Task: estimate the r2SCAN ΔSCF on HSE06 geometries result for a Zn atom (bonded to 3 O at 1.86 to 1.93 Å; 2.6 Å from the defect's centre; 1.1 Å into the amorphous InGaZn4O7 from the interface) at an O vacancy (charge +2; 2.2 Å into the amorphous InGaZn4O7 from the interface) in a stack of amorphous Al2O3 on amorphous InGaZn4O7 (remark: atoms' shifts narrowly missed their lab check; one small model of the interface).
Answer: core-level shift (CLS) of Zn 2p from its mean binding energy inside the pristine (defect-free) amorphous InGaZn4O7 1.56 eV

Task: estimate the DFT-r2SCAN result for an In atom (bonded to 6 O; 3.26 Å from the defect) at interstitial H (charge -1; as H on metal; nearest metals Zn at 1.6 Å, In at 1.8 Å, Zn at 2.4 Å, Zn at 2.9 Å and Zn at 3.1 Å) in amorphous In-Zn-O with In:Zn = 1:2 (remark: not checked against measurements; a learned potential made the glass; usually not the lowest form at this charge; without the cell's charged background, about 0.2 eV higher per unit of positive charge; with the core hole its sign may differ).
Answer: initial-state In 1s core-level shift (CLS) from the mean In binding energy in the defect-free film -0.26 eV and change in the atom's initial-state In 1s binding energy on introducing the defect -0.07 eV

Q: What does ωB97X-D3(BJ) give for the TS of the ligand exchange SiH2ClCH3(g) + BH3(g) → SiH3Cl(g) + BH2CH3(g) (singlet path)?
A: The magnitude of the imaginary wavenumber is 238 cm-1, the r(Si–B) for the extra bond linking the two reactants is 2.17 angstrom, the Si-B MBO (additional reactant–reactant bond) is 0.38 and the Hirshfeld charge of the first reactant fragment is 0.17 e.

Q: What does DFT-r2SCAN give for As on Ge's site next to B on Ge's site in diamond-cubic Ge (Fd-3m) (at the measured lattice, charge 0, C3v symmetry, local vibrational mode: the 2nd highest of 2)?
A: The fraction of the mode's kinetic energy localized on the defect's B atom is 0.93, the fractional contribution to the kinetic energy of the mode from one arsenic atom located 2.19 Å from the defect boron is 0.03 and the tilt of the defect B atom's oscillation direction away from ⟨111⟩ is 0 degrees.

Task: estimate the r2SCAN+rVV10 result for polar orthorhombic (Pca21) Hf0.5Zr0.5O2 with Sr on 3.12% of the cation sites and compensating vacancies on 1.56% of the O sites ((111) film at +2% biaxial strain, one quasi-random Zr16Hf15SrO63 cell, uniform polarization reversal through the tetragonal structure) (remark: not checked against measurements; the tetragonal structure is no minimum here, so the path may pass by others).
Answer: energy barrier to polarisation reversal, ΔE_b 34.4 meV per formula unit, E_reversed − E_initial (dopants fixed in place) 16.8 meV per formula unit, spontaneous polarization P_s (half the switched charge along c) 41.9 μC cm⁻² and out-of-plane spontaneous polarisation 23.8 μC cm⁻²

Q: What does DD-PBE0 on HSE06 geometries give for an Ir-for-Ga substitution in GaN (gallium nitride) (charge 0, spin 1, about Cs symmetry, nucleus: Ga with 4 N at 1.94 to 1.97 Å, 3.26 Å from the atom with the most spin)?
A: The C_Q(⁶⁹Ga) is 6.53 MHz and the local spin population from Voronoi analysis is 0.004 electrons.

Q: What does r2SCAN+rVV10 give for the etch step H(g) → H (on its neighbour Si), with the surface's Ge-Si parted (the first reaction of H• near the Ge-Si back bond of (*Si)2GeF2; once the site has reacted with 1 F2) on Si0.5Ge0.5(100) (2×1) reconstruction with one F on each atom of the dimers (near the site: one Si atom starts bonded to Si at 2.35, Ge at 2.39, Ge at 2.39, Ge at 2.40 Å, 1.22 nm² cell) (remark: one random arrangement of the alloy)?
A: The difference in zero-point vibrational energy between the product and the separated reactants is 0.18 eV.

Task: estimate the PBE0-D3(BJ)/SMD//B3LYP-D4 result for Si-O bond breaking by HF2⁻(aq) in SiO2 modeled as a Si(OSiH3)F2-OSiH3 cluster (no further explicit waters, etchant at 1 mol/L, an alternative to the lowest path found, associative path) (remark: this method missed its lab check; rough, as a constrained structure stands in for a saddle; with so few waters the barrier may be far off).
Answer: free energy of activation ΔG_act (25 °C, max. rise from reactants or any prior minimum) 61.8 kJ mol⁻¹

Task: estimate the RPBE on r2SCAN+rVV10 geometries result for a wurtzite-phase Al0.67Sc0.33N(0001) layer between two tungsten (110) contacts held at the same potential (8 cation planes thick, ordered alloy with zigzag chains of the rarer cation, bcc W strained to fit the film, abrupt single-domain model, with 1/3 N added for each outermost cation at its top interface, polarized away from the top interface) (remark: not checked against measurements; includes any change in the interface's reconstruction).
Answer: excess-N formation energy E_f relative to the stoichiometric interface (μ_N from N2 at 0 K, uncorrected) -0.11 eV per N added

Q: What does DFT-r2SCAN give for a Si–N defect pair (Si_Al–N_O) in θ-alumina (No. 12) (charge +1, at a 3-fold site of O, C1 symmetry, atom: the defect's N, with 1 Si and 2 Al as neighbours)?
A: The largest wavenumber from the one-atom partial Hessian (rest of the lattice frozen) is 809 cm-1, the middle principal Einstein frequency of the atom with the rest of the lattice held fixed is 670 cm-1 and the lowest principal Einstein frequency of the atom with the rest of the lattice held fixed is 423 cm-1.

Task: estimate the r2SCAN+rVV10 result for an isolated slab with 6 metal-atom layers built from bulk ferroelectric Pca21 Hf0.5Zr0.5O2 in the (010) orientation (polar axis c, Hf and Zr in alternate planes, with 3 H2O taken up on each face per 27 Å² cell) (remark: not checked against measurements).
Answer: surface stress component parallel to the 5.06 Å lattice vector (positive = tensile) -1.35 N/m, surface stress in the in-plane direction orthogonal to the 5.06 Å edge of the surface cell (positive values tensile) -0.87 N/m and magnitude of the surface shear stress along the 5.06 Å cell edge 0.17 N/m

Q: What does DFT-r2SCAN give for Si on Hf's site near the interface of monoclinic HfO2(001) on amorphous SiO2 (5.8 Å into the monoclinic HfO2 from interface 1, at a site bonded to 7 O) (remark: one site in one model; includes a wider rearrangement of the stack; involves a charge at which the stack's own anions bond to each other; the same calculation in HSE06 missed its lab check)?
A: The (+2/0) charge transition level above the VBM of monoclinic HfO2 is 0.31 eV.

Q: What does transition-state theory with Eckart tunneling on r2SCAN-D4//ωB97X-D3(BJ) give for the gas-phase protolysis RhCp(CO)2 + CH3SH → Rh(CH3S)(CO)2 + CpH (remark: the same calculation in ωB97M-V missed its lab check on rates; part of the path wasn't followed, so the barrier may be higher)?
A: The log10 of the high-pressure-limit rate constant (cm³ molecule⁻¹ s⁻¹) at 100 °C is -23.6, the log10 of the high-pressure-limit rate constant (cm³ molecule⁻¹ s⁻¹) at 200 °C is -20.7, the log10 of the high-pressure-limit rate constant (cm³ molecule⁻¹ s⁻¹) at 300 °C is -19.3 and the log10 of the high-pressure-limit rate constant (cm³ molecule⁻¹ s⁻¹) at 400 °C is -18.6.

Q: What does r2SCAN+rVV10 give for a bilayer of SnSSe (Se-Sn-S from the bottom) on SnSSe (S-Sn-Se from the bottom) with its upper layer shifted 1/6 of the cell's long diagonal from AbC CbA stacking (sites lettered from the bottom, anions in capitals, AbC AcB is at 1/3) (remark: not checked against measurements)?
A: The stacking energy with respect to AbC AcB is 50.22 meV per unit cell, the van der Waals gap (distance between facing atomic planes) is 3.607 angstrom and the electrostatic potential jump from the vacuum below to the vacuum above is 1.1 mV.

Task: estimate the r2SCAN molecular dynamics result for the recoil ejection of H from the surface of slab of Si(100)-(2×1) with each dimer atom capped by one H and HCl subsequently added at an areal density of 5.1 nm⁻² (kick along the outward normal to the H atom, which has 1 H-Si bond to the surface and lies 1.55 Å below the highest atom, 1.18 nm² cell at 0 K, one trajectory after a recoil of 4.123 eV).
Answer: height of the H atom above its initial position at 1.98 fs 0.54 angstrom, height of the H atom above its initial position at 4.31 fs 1.06 angstrom, height of the H atom above its initial position at 7.44 fs 1.54 angstrom, height of the H atom above its initial position at 12.57 fs 2.02 angstrom, height of the H atom above its initial position at 25.32 fs 2.53 angstrom and height of the H atom above its initial position at 62.42 fs 3.01 angstrom

Task: estimate the DFT-r2SCAN result for Ge interstitial in a-TiB2 (relaxed from the largest voids, mean over sites) (remark: this method missed its lab check; a learned potential made the glass; other atoms move most in some hops; the glass settled further at some sites; some hops end in hardly any well; some hops don't start from their lowest state; single hops understate the barrier to diffusion).
Answer: lowest barrier for a single hop 1.88 eV